First-principles data

1. cubic diamond (C), point defect Pt_C, charge +1, spin 1/2, about C3v symmetry, nucleus: C with 4 C at 1.52 to 1.55 Å, 2.26 Å from the atom with the most spin, mean of 3 alike: DD-PBE0 on HSE06 geometries isotropic HFCC for ¹³C 33.5 MHz, axial component b of the carbon-13 hyperfine tensor (A∥ = a + 2b) 3.75 MHz, spin-up minus spin-down electron count in the atom's Voronoi cell 0.031 electrons
2. 4H-SiC, Cl_C–Ti_Si center, 4H polytype, charge +1, spin 1, on the quasi-cubic site of C and the quasi-cubic site of Si, about Cs symmetry, nucleus: C with 4 Si at 1.87 to 1.89 Å, 5.98 Å from the atom with the most spin: HSE06 (remark: the ground state is unsure) isotropic HFCC for ¹³C 14.2 MHz, axial component b of the carbon-13 hyperfine tensor (A∥ = a + 2b) 0.71 MHz, spin-up minus spin-down electron count in the atom's Voronoi cell 0.027 electrons, s-orbital spin population in the atom's PAW sphere 0.004 electrons, PAW-sphere p spin population of the atom 0.005 electrons